Computed values

| Compound | Space group | System | Theory | Result |
|---|---|---|---|---|
| CsKCd2As2 | P3m1 | on the lattice of CsKPb2As2 | r2SCAN meta-GGA | average nearest-neighbour interatomic distance 2.893 Å; mean bond length between the Cd site and its 3 nearest neighbours 2.548 Å |
| hexagonal BiZr$_{2}$N | P6$_{3}$/mmc | on the lattice of Zr2InN | r2SCAN meta-GGA | average nearest-neighbour interatomic distance 2.485 Å; mean bond length between the Bi site and its 12 nearest neighbours 3.209 Å |
| cubic AlNb$_{6}$Sb | Pm-3 | on the lattice of Nb6AlGa | r2SCAN meta-GGA | average nearest-neighbour interatomic distance 2.607 Å; mean bond length between the Sb site and its 12 nearest neighbours 2.907 Å |
| monoclinic PtMnSe$_{3}$S | Pm | spins 120° spiral | rev-vdW-DF2 | average nearest-neighbour interatomic distance 2.413 Å |
| orthorhombic Zr$_{2}$BC | Cmcm | on the lattice of Zr2BN | r2SCAN meta-GGA | average nearest-neighbour interatomic distance 2.162 Å; mean bond length between the C site and its 6 nearest neighbours 2.306 Å |
| rhombohedral Zn$_{2}$Hg$_{2}$MgSe$_{5}$ | R3m | on the lattice of CdHg2Zn2Se5 | r2SCAN meta-GGA | average nearest-neighbour interatomic distance 2.554 Å; mean bond length between the Mg site and its 4 nearest neighbours 2.579 Å |
| rhombohedral VMn$_{3}$Ag$_{3}$S$_{8}$ | R-3m | +1.5% biaxial strain in the (0001) plane, other dimensions held | DFT (PBEsol) | average nearest-neighbour interatomic distance 2.454 Å; shortest V–neighbor distance in the first coordination shell 2.387 Å; longest V bond length in the first coordination shell 2.387 Å |
| HfWN2 | P-6 | +1.6% biaxial strain in the (10-10) plane, other dimensions held | r2SCAN meta-GGA | average nearest-neighbour interatomic distance 2.104 Å; shortest Hf–neighbor distance in the first coordination shell 2.107 Å; longest Hf bond length in the first coordination shell 2.247 Å |
| tetragonal InRh$_{2}$Pu$_{2}$ | P4/mbm | +1.5% shear strain between [110] and [001] | DFT (PBEsol) | average nearest-neighbour interatomic distance 2.774 Å; shortest Pu–neighbor distance in the first coordination shell 2.742 Å; longest Pu bond length in the first coordination shell 2.933 Å |
| trigonal VTi$_{2}$S$_{4}$Te$_{2}$ | P3m1 | on the lattice of W2VS4Te2 | r2SCAN+D3(BJ) | average nearest-neighbour interatomic distance 2.496 Å; mean bond length between the Ti site and its 6 nearest neighbours 2.412 Å |
| RbNdS2 | R-3m | +1.5% shear strain between [0001] and [11-20] | DFT (PBEsol) | average nearest-neighbour interatomic distance 2.922 Å; shortest Nd–neighbor distance in the first coordination shell 2.799 Å; longest Nd bond length in the first coordination shell 2.810 Å |
| Co2C | Pnnm | -2.25% uniaxial strain along [100], other dimensions held | r2SCAN meta-GGA | average nearest-neighbour interatomic distance 1.868 Å; shortest Co–neighbor distance in the first coordination shell 1.868 Å; longest Co bond length in the first coordination shell 1.882 Å |
| Ta3Nb | Cmcm | +3.38% shear strain between [001] and [100] | r2SCAN meta-GGA | average nearest-neighbour interatomic distance 2.809 Å; shortest Ta–neighbor distance in the first coordination shell 2.798 Å; longest Ta bond length in the first coordination shell 2.915 Å |
| Mg2HfZrN4 | P2/m | +2% biaxial strain in the (001) plane, other dimensions held | HSE06 hybrid DFT | average nearest-neighbour interatomic distance 2.245 Å; shortest Zr–neighbor distance in the first coordination shell 2.226 Å; longest Zr bond length in the first coordination shell 2.230 Å |
| rhombohedral PbSnAs$_{2}$ | R3m | +1.2% shear strain between [11-20] and [1-100] | r2SCAN+rVV10 | average nearest-neighbour interatomic distance 2.885 Å; shortest Sn–neighbor distance in the first coordination shell 2.824 Å; longest Sn bond length in the first coordination shell 2.929 Å |
| orthorhombic Ga$_{2}$Sr$_{2}$Se$_{5}$ | Ima2 | on the lattice of Sr2In2Se5 | r2SCAN meta-GGA | average nearest-neighbour interatomic distance 2.595 Å; average first-shell bond length around the Ga site 2.645 Å |
| orthorhombic Sn$_{2}$Al$_{3}$IrScY$_{2}$ | Amm2 | on the lattice of Y2ScIrGa3Sn2 | r2SCAN meta-GGA | average nearest-neighbour interatomic distance 2.753 Å; average first-shell bond length around the Al site 2.974 Å |
| trigonal Zn$_{5}$PbSe$_{4}$Te$_{2}$ | P3m1 | on the lattice of PbCd5Se4Te2 | r2SCAN meta-GGA | average nearest-neighbour interatomic distance 2.667 Å; mean bond length between the Zn site and its 4 nearest neighbours 2.691 Å |
| fluorite-type PtAl2 | Fm-3m | +2% uniaxial strain along [111], other dimensions held | r2SCAN meta-GGA | average nearest-neighbour interatomic distance 2.567 Å; shortest Pt–neighbor distance in the first coordination shell 2.567 Å; longest Pt bond length in the first coordination shell 2.588 Å |
| cubic TlY$_{3}$C | Pm-3m | on the lattice of Sc3TlC | r2SCAN meta-GGA | average nearest-neighbour interatomic distance 2.460 Å; mean bond length between the Y site and its 2 nearest neighbours 2.272 Å |
| monoclinic Au$_{2}$SrBa$_{3}$O | C2/m | +1% uniaxial strain along [010], other dimensions held | r2SCAN meta-GGA | average nearest-neighbour interatomic distance 2.895 Å; shortest Sr–neighbor distance in the first coordination shell 2.491 Å; longest Sr bond length in the first coordination shell 2.491 Å |
| trigonal ordered Sr$_{0.25}$Ba$_{0.75}$Au | P3m1 | on the lattice of SrCa3Au4 | r2SCAN meta-GGA | average nearest-neighbour interatomic distance 2.995 Å; average first-shell bond length around the Ba site 3.511 Å |
| tetragonal Pb$_{5}$GaMg$_{4}$ | P4/mmm | on the lattice of Mg4GaSn5 | r2SCAN meta-GGA | average nearest-neighbour interatomic distance 3.154 Å; mean bond length between the Pb site and its 12 nearest neighbours 3.217 Å |
| hexagonal Ru$_{3}$Mo$_{2}$Co | P-6m2 | on the lattice of WMo2Ru3 | r2SCAN meta-GGA | average nearest-neighbour interatomic distance 2.705 Å; mean bond length between the Co site and its 12 nearest neighbours 2.715 Å |
| cubic Al$_{2}$Si$_{2}$O$_{7}$ | Fd-3m | on the lattice of Sc2Si2O7 | r2SCAN meta-GGA | average nearest-neighbour interatomic distance 1.856 Å; mean bond length between the Al site and its 2 nearest neighbours 2.014 Å |
| orthorhombic ordered Cd$_{0.2}$Zn$_{0.8}$O | Immm | on the lattice of MgZn4O5 | r2SCAN meta-GGA | average nearest-neighbour interatomic distance 2.073 Å; mean bond length between the Cd site and its 6 nearest neighbours 2.226 Å |
| tetragonal PtTi$_{8}$ | I4/mmm | on the lattice of Hf8Pt | r2SCAN meta-GGA | average nearest-neighbour interatomic distance 2.942 Å; mean bond length between the Ti site and its 14 nearest neighbours 3.218 Å |
| rhombohedral Ga$_{2}$Ag$_{2}$Ca$_{2}$Ba | R-3m | on the lattice of BaCa2Zn2Ga2 | r2SCAN meta-GGA | average nearest-neighbour interatomic distance 2.895 Å; mean bond length between the Ag site and its 3 nearest neighbours 2.658 Å |
| RbIBr6 | R-3m | on the lattice of RbICl6 | r2SCAN meta-GGA | average nearest-neighbour interatomic distance 2.768 Å; average first-shell bond length around the Br site 2.668 Å |
| 15R-SiC | R3m | +0.75% shear strain between [11-20] and [1-100] | r2SCAN meta-GGA | average nearest-neighbour interatomic distance 1.882 Å; shortest Si–neighbor distance in the first coordination shell 1.881 Å; longest Si bond length in the first coordination shell 1.894 Å |
| triclinic C$_{18}$H$_{16}$N$_{2}$O$_{4}$ | P-1 | -3% biaxial strain in the (100) plane, other dimensions held | HSE06+D3 | average nearest-neighbour interatomic distance 1.123 Å; shortest C–neighbor distance in the first coordination shell 1.080 Å; longest C bond length in the first coordination shell 1.468 Å |
| SrCaMg2Ag4 | Pmm2 | +2.4% biaxial strain in the (010) plane, other dimensions held | r2SCAN meta-GGA | average nearest-neighbour interatomic distance 2.917 Å; shortest Ca–neighbor distance in the first coordination shell 3.196 Å; longest Ca bond length in the first coordination shell 3.967 Å |